compound; system; functional; remark; adsorption energy of the intact molecule, negative when bound [eV]
amorphous HfO2 film surface with an areal OH density of 6.7/nm²; Ge2H6 adsorbed, 1.19 nm² cell; ωB97M-V//r²SCAN+rVV10; "not checked against measurements; one patch of a glass that a learned potential made"; -0.68
bare TiN(100) slab; "bis(ethylcyclopentadienyl)ruthenium adsorbed on a full inhibitor layer of (dimethylamino)dimethyl(octyl)silane (bound by SiMe2(nOct)(NMe2) → SiC12H28N* + ½ H2; 1.1 per nm²), 1.78 nm² cell"; rev-vdW-DF2//r²SCAN+rVV10; "not checked against measurements; its electronic state is in doubt"; -0.54